## Li3Cr2MoO6 [#12]
RPA@r²SCAN results
remark: doubtful: the cell and its end members may not have kept one structure
energy of mixing from LiMoO2 and LiCrO2 in the R-3m structure: 49.49 meV/atom